Simulation summary

Crystal, Symmetry, Method, Result
monoclinic ordered MgTaI0.5Br3.5, "Cm, no. 8", BEEF-vdW, calculated Eg 0.00 eV
monoclinic AsBaSb, "P21/m, no. 11", r2SCAN, calculated Eg 0.00 eV
tetragonal BaMg4Pb2Si, "P4/mmm, no. 123", r2SCAN, lowest optical-branch frequency at the BZ center (negative for an imaginary mode) 38.47 cm⁻¹
hexagonal ordered Na0.5Li0.5O, "P63/mmc, no. 194", CAM-B3LYP, calculated minimum direct band gap 7.012 eV